* additional B atom in a-MoN, in one cell, at the most stable site, with nearby atoms N 1.45, N 1.46, N 1.47, Mo 2.47, Mo 2.47, Mo 2.48 Å away: DFT-r2SCAN (remark: a learned potential made the glass) B vib. freq. (lowest of 3, fixed host) 569 cm^-1, intermediate of the three vibrational eigenfrequencies of the B atom in a static host 912 cm^-1, highest of the three B vibrational frequencies with host atoms fixed 969 cm^-1
* saddle-point configuration for an inward B hop at the Si-terminated CoSi2(111) surface, boron coverage 2.0 nm⁻², connecting the most favorable sites on the surface and at most 2.58 Å beneath it: rev-vdW-DF2 B vibrational frequency (lower of two transverse modes, frozen lattice) 533 cm^-1, B vibrational frequency (higher of two transverse modes, frozen lattice) 668 cm^-1
* interstitial B in the Pt(111) subsurface, 2.1 B nm⁻², minimum-energy subsurface site no deeper than 2.15 Å: rev-vdW-DF2 frozen-host frequency of the lowest-lying of the three vibrational modes of the boron atom 500 cm^-1, B vib. freq. (fixed host, 2nd highest of 3 modes) 503 cm^-1, highest of the three vibrational frequencies of B (host atoms fixed) 579 cm^-1
* transition state for diffusion of B into the ferromagnetic Co(0001) surface, boron coverage 2.1 nm⁻², connecting the most favorable sites on the surface and at most 2.15 Å beneath it: rev-vdW-DF2 B vibrational frequency (lower of two transverse modes, frozen lattice) 697 cm^-1, B vibrational frequency (higher of two transverse modes, frozen lattice) 701 cm^-1